4H-silicon carbide, P_Si–Mg_Si center, 4H polytype, -1 charge state, C1 symmetry by r²SCAN => length of the shortest P–C bond at the defect center 1.736 angstrom, total spin moment m_spin 0 Bohr magnetons